| Compound | Symmetry | Functional | Result |
|---|---|---|---|
| Co₂PtNi₆ | #12 | PBEsol | density of electronic states g(E) within roughly 0.4 eV on either side of the Fermi level 1.327 states/eV per atom; spin polarization P close to the Fermi level -63.07 %; maximum atom-resolved spin moment 1.737 μB |
| Sr2ZnGa3Al4 | P-4m2 | PBEsol | density of electronic states g(E) within roughly 0.4 eV on either side of the Fermi level 0.253 states/eV per atom |